formula, symmetry, case, theory, "near-Fermi-level density of states (DOS, window half-width ≈ 0.2 eV) [states/eV per atom]", Fermi velocity averaged over the Fermi surface [10⁵ m/s], ΔH relative to P6̄m2 [meV atom⁻¹]
HfZr, No. 221, at 3 gigapascals, PBEsol, 1.627, 4.180, 106.2